crystal  symmetry  system  functional  result  observed
RhCo$_2$Ni  Pmm2  uniaxially strained by -2.4% along [010]  DFT (PBE)  distance from Co to its farthest first-shell neighbor 2.673 Å; average strain perpendicular to the loading direction 0.691 %  -
ordered Ti$_{0.5}$Zr$_{0.5}$Ge$_{0.5}$Si$_{1.5}$  C222  -  r2SCAN+rVV10  density of electronic states g(E) within roughly 0.4 eV on either side of the Fermi level 0.320 states/eV per atom  -
ordered CuS$_{0.4}$Se$_{0.4}$Te$_{0.2}$  R3m  -  DFT (PBE)  cell volume per atom 20 Å³/atom  -
BaSrHfPbO$_6$  Pmm2  -  DFT (PBE)  calculated direct band gap 1.596 eV  -
ordered Cd$_{0.75}$Zn$_{0.25}$Te  Cm  -  HSE06@PBE  calculated energy gap 1.4 eV  -
Ti2NbN3  Immm  -  DFT (PBEsol)  E$_f$ -1.7 eV atom⁻¹  -
Rb$_2$MoCl$_6$  Fm$\bar{3}$m  -  DFT (PBE)  mass density 2.992 g/cm3; mean nearest-neighbour distance 2.666 Å; a-axis lattice constant 10.21 Å; average distance from the Mo site to its 6 nearest neighbors 2.396 Å  a = 9.99 Å (K2PtCl6 type, X-ray powder diffraction)
ordered CdS$_{0.5}$Se$_{0.5}$  P3m1  biaxial ε$_∥$ = +2.25%, (0001) plane  PBE+D3(BJ)  E$_{strained}$ − E$_{unstrained}$ 6.331 meV atom⁻¹; mean in-plane normal stress in the tension-positive convention 1.796 GPa  -